First-principles data

* a-SiO$_{2}$ with an OH site density of 4.1 sites/nm², reaction O-H* + Ru(EtCp)2 → O-Ru(EtCp)* + EtCpH (Ru(EtCp)2 = bis(ethylcyclopentadienyl)ruthenium) at a full inhibitor layer of butyl(dimethylamino)dimethylsilane (bound by SiMe2(nBu)(NMe2) + H* → SiC6H15* + C2H7N; 2.1 per nm²), A = 1.45 nm² per cell: ωB97M-V//r²SCAN+rVV10 (remark: not checked against measurements; one patch of a glass that a learned potential made; the separated products may be too high; the slab has a lower form) reaction energy from the separated reactants to the separated products 2.33 eV
* reaction [SiO(OH)$_{3}$]⁻ + C$_{4}$H$_{6}$O$_{5}$ ⇌ [Si(C$_{4}$H$_{4}$O$_{5}$)(OH)$_{3}$]⁻ + H$_{2}$O in aqueous solution, ligand, in any protonation state: L-malate: LC-ωPBE-D3(BJ)/SMD//B3LYP-D4 with no outer waters (remark: not checked against measurements, and ωB97M-V/SMD's mean absolute error on binding constants is 8.1 log units) base-10 logarithm of the equilibrium constant at 25 °C 10.6
* vacancy–hydrogen complex with two H in one V_O in low-density amorphous InGaZnO$_{4}$ (5.53 g/cm³), per-site values, averaged: r²SCAN + transition-state theory (remark: a learned potential made the glass; not checked against measurements) log10 rate constant (s⁻¹) for the lowest-barrier conversion of two metal-bound H into one metal-bound H and a hydroxyl, q = 0, T = 100 °C -5.8, log10 rate constant (s⁻¹) for the lowest-barrier conversion of two metal-bound H into one metal-bound H and a hydroxyl, q = 0, T = 250 °C -0.4, log10 rate constant (s⁻¹) for the lowest-barrier conversion of two metal-bound H into one metal-bound H and a hydroxyl, q = 0, T = 400 °C 2.7
* cubic Cu in No. 225, freestanding (111) thin film (t = 1.24 nm), slab of 6 atomic layers, ordered F adlayer (9 atoms/nm²) on the top surface, 300 K, transport along [10$\bar{1}$]: PBEsol on rescaled r²SCAN geometries (remark: not checked against measurements) ballistic conductance per width G/W at -0.2 eV relative to the Fermi level 12.4 G₀/nm, ballistic conductance per width G/W at -0.1 eV relative to the Fermi level 13.2 G₀/nm, ballistic conductance per width G/W at +0.1 eV relative to the Fermi level 14.1 G₀/nm, ballistic conductance per width G/W at +0.2 eV relative to the Fermi level 14.4 G₀/nm
* ring opening of adsorbed cyclo[CCCH(O)CHCH] to CCHCHCH(C)O* on Ru(10$\bar{1}$1): RPBE//rev-vdW-DF2 (remark: the saddle has no imaginary mode on a rigid slab; DFT didn't follow the whole path) barrier height from the adsorbed reactant to the transition state 0.23 eV
* gaseous MgBr2, name: magnesium dibromide: ωB97M-V without VV10//ωB97X-D3(BJ) dipole moment 0.00 D
* monoclinic AuAl in No. 11, 0.2 at.% excess Al, monoclinic angle β = 92°: RPBE + transition-state theory with r²SCAN vibrations (remark: the same calculation in r2SCAN missed its lab check on diffusion in compounds; a lower path may exist) Arrhenius activation energy at 300 °C of the net-transport (not tracer) diffusivity of whole formula units (across (100)) 1.71 eV, log10 of the net-transport (not tracer) diffusivity of whole formula units in cm²/s at 100 °C (across (100)) -22.0, log10 of the net-transport (not tracer) diffusivity of whole formula units in cm²/s at 300 °C (across (100)) -14.9, log10 of the net-transport (not tracer) diffusivity of whole formula units in cm²/s at 400 °C (across (100)) -12.7
* the aqueous reaction CH3C(O)OOH + Si(CH3)(OSiH3)3 → CH3COOH + Si(OCH3)(OSiH3)3, undissociated molecules at 1 mol/L in pure water, no explicit solvent: ωB97M-V/SMD//B3LYP-D4 (remark: checked against only a few measurements) Gibbs free energy of reaction at 25 °C -325.9 kJ/mol, reaction electronic energy -336.2 kJ/mol
* tetragonal (P42/nmc) ZrO2, clamped to the polar phase's (011) plane at +3% biaxial strain, in its own lowest orientation: GGA-PBEsol (remark: not checked against measurements; the tetragonal cell is distorted, and is tetragonal only on average) shortest pseudocubic lattice parameter 5.068 Å, median of the three pseudocubic lattice parameters 5.068 Å, largest pseudocubic lattice parameter 5.415 Å
* clean (110) surface of molybdenum, reaction MoO2Cl2 → MoO2Cl* + Cl* at a full inhibitor layer of butanal (bound by butanal → C4H7O* + ½ H2; 5.9 per nm²), less one molecule per cell,, 1.54 nm² supercell, gas pressure 10 Pa: transition-state theory on optB88-vdW//r²SCAN+rVV10 (remark: not checked against measurements; from a constrained structure, not a true saddle; the adsorbed precursor is ionized, so this holds only at about one per cell; the top may be a constrained point on the way into the layer; with estimated vibrations) log10 of the rate constant from the adsorbed state in s⁻¹ at 400 °C 11.5
* SiF$_{4}$ on the Ni/Si-terminated NiSi(010) surface (b < a < c setting): r²SCAN+rVV10//rev-vdW-DF2 (remark: the same calculation in rev-vdW-DF2 missed its lab check on binding energies) Gibbs adsorption energy within the harmonic approximation at 200 °C and 10 Pa 0.80 eV, Gibbs adsorption energy within the harmonic approximation at 300 °C and 10 Pa 1.01 eV, Gibbs adsorption energy within the harmonic approximation at 400 °C and 10 Pa 1.22 eV
* γ-brass Co$_{2}$Zn$_{11}$: optB88-vdW//rev-vdW-DF2 (remark: not checked against measurements) formation enthalpy -0.08 eV/atom
* Ta(NH$_{3}$)* on the N-terminated ε-TaN(10$\bar{1}$1) surface: optB88-vdW//rev-vdW-DF2 (remark: the same calculation in rev-vdW-DF2 missed its lab check) energy of formation from Ta(s) and NH$_{3}$(g) -0.12 eV
* amorphous In-Ga-Zn oxide (In:Ga:Zn = 3:1:2), O atom (neighbours Ga at 1.83 Å (which has 4 O), Ga at 2.02 Å (4 O), Zn at 2.12 Å (4 O), In at 2.14 Å (5 O); 1.69 Å from the defect) at an O vacancy (charge +2; the missing O was bonded to 1 In, 1 Ga and 2 Zn; nearest metals Ga at 1.9 Å, In at 2.4 Å, Zn at 2.4 Å, Zn at 2.9 Å and Zn at 3.0 Å), 1 eV broadening, energy scale calibrated to ZnO's measured peak: LAK with a full core hole on r²SCAN geometries (remark: such values missed their lab check; a learned potential made the glass; includes a lasting rearrangement of the glass) O K-edge absorption onset at a cross section of 0.25 Mb 532.56 eV, O K-edge XAS centroid (528–548 eV) 538.91 eV, location of the 1st of 4 maxima in the O K-edge absorption cross-section 534.2 eV, O K-edge NEXAFS peak energy (2nd peak out of 4) 535.4 eV, oxygen K-edge NEXAFS peak position (3rd peak out of 4) 540.8 eV, X-ray absorption peak energy E$_{p}$ (O K edge, 4th of 4 peaks) 547.2 eV
* amorphous Al2O3 with 7.2 OH per nm², inhibitor layer of (3-aminopropyl)triethoxysilane (bound by APTES + OH* → SiC9H22NO3* + H2O), 1.11 nm² cell: ωB97M-V//r²SCAN+rVV10 (remark: r2SCAN+rVV10 missed its lab check on layers' densities and losses; another form of the layer is likelier; one patch of a glass that a learned potential made; some protons have moved; the slab has a lower form) coverage-dependent reaction energy per added molecule (0 to 0.9 molecules per nm²) -0.89 eV, coverage-dependent reaction energy per added molecule (0.9 to 1.8 molecules per nm²) -0.53 eV
* a-ZrSiO$_{4}$, reaction Si-O + H2O → Si-OH + H-O of one molecule with one Si-O bond, at one 1.58 Å bond picked as typical, with the attacked Si bonded to 4 O, and the leaving O to 1 Si and 1 Zr at an angle of 140° to the bond, before the molecule comes: r²SCAN+rVV10 (remark: a learned potential made the glass) partial charge of the attacked silicon from Bader analysis 3.24 e, q$_{Bader}$(leaving O) -1.46 e
* gaseous CHFBrI, name: bromofluoroiodomethane: ωB97M-V without VV10//ωB97X-D3(BJ) dipole moment 1.10 D
* iron-doped Hf$_{0.5}$Zr$_{0.5}$O$_{2}$ in the polar Pca2_1 phase, Fe on 12.5% of cation sites with compensating V_O on 3.12% of O sites, no applied stress, one quasirandom Hf$_{14}$Zr$_{14}$Fe$_{4}$O$_{62}$ supercell, single-domain homogeneous reversal, Pbcm-mediated, O crossing from one side of the cation planes to the other: r²SCAN (remark: the same calculation in r2SCAN+rVV10 missed its lab check; includes an atom's hop to another site; an electronic state is unsure; real films switch at far lower fields) homogeneous-switching coercive field from the path's steepest slope, forward 16.2 MV/cm, intrinsic coercive field from max. dE/dP along the path, backward switching 13.6 MV/cm
* gas-phase ion-pair formation e⁻ + Ni(CO)(CNMe) → Ni(CO)⁺ + CNMe⁻ (as loosely held pieces) + e⁻, CNMe: methyl isocyanide: r²SCAN-D4//ωB97X-D3(BJ) (remark: not checked against measurements; the double hybrid and the other functionals disagree) minimum energy thermochemically required for the reaction at 0 K 10.49 eV
* a vacancy of Ga paired with O in place of N at the 180° domain wall on (10-10) in wurtzite GaN, the zigzag inversion boundary IDB*, charge -2, defect at (0.333, 0.667, 0) and (0.333, 0.667, -0.5) of the non-polar parent's cell, one defect per 99 Å² of wall, wall moving held flat: r²SCAN+rVV10 (remark: not checked against measurements) domain-wall motion barrier without the defect, for the same wall area 3.439 eV
* L12 MgAg$_{3}$ in No. 221, cell and coordinates from the r²SCAN meta-GGA: LAK + Boltzmann transport with a constant mean free path (remark: the same calculation in r2SCAN missed its lab check) effective carrier density derived from the magnitude of the averaged Hall coefficient at 295 K 19.4 ×10²² cm⁻³, Hall mobility per nm of mean free path at 295 K 0.373 cm² V⁻¹ s⁻¹
* amorphous GaZnO_x (Ga/Zn = 5/1), O atom (bonded to 2 Ga and 1 Zn; 3.32 Å from the defect) at an O vacancy (charge +2; the missing O was bonded to 1 Ga and 2 Zn; nearest metals Ga at 2.3 Å, Zn at 2.9 Å, Ga at 2.9 Å, Zn at 2.9 Å and Ga at 3.3 Å): r²SCAN (remark: not checked against measurements; a learned potential made the glass; without the cell's charged background, about 0.2 eV higher per unit of positive charge; with the core hole its sign may differ) O 1s binding energy shift in the initial-state approximation, relative to the O mean in the pristine film 0.44 eV, initial-state contribution to the O 1s binding energy shift, referenced to the same atom with no defect present 0.06 eV
* a free-standing (101) film of 5 cation layers cut from tetragonal (P42/nmc) HfO2, indexed on a 3.6 × 3.6 × 5.2 Å cell, 1×2 cell, bare: LDA on r²SCAN+rVV10 geometries (remark: not checked against measurements) energy of the uncleaved crystal above the bulk monoclinic phase (space group P21/c) 114.6 meV per cation
* diamond cubic Si in Fd-3m, Ag on Si's site, charge -1, spin 1, about C3v symmetry, nucleus: Si with 4 Si at 2.36 Å, 5.94 Å from the atom with the most spin, mean of 6 alike: DD-PBE0 on HSE06 geometries (remark: the ground state is unsure; the isotropic part lacks core polarization) isotropic hyperfine interaction with the ²⁹Si nucleus -12.7 MHz, axial component b of the ²⁹Si hyperfine tensor (A∥ = a + 2b) -2.17 MHz